{"formula": "single Ni adatom at a square-microfacet (A-type) step on the Mg(0001) surface", "xc": "r²SCAN+rVV10", "remark": "the adatom is metastable, as it's lower once it enters or rearranges the surface", "first-neighbor distance to Mg at the foot of the step [Å]": 2.42, "Hirshfeld local magnetic moment magnitude at the bottom of the step [μB]": 0.00}